[PET-OMAD-S (machine-learned potential)] monoclinic Ge11Si3 [No. 8]: bulk modulus = 69 GPa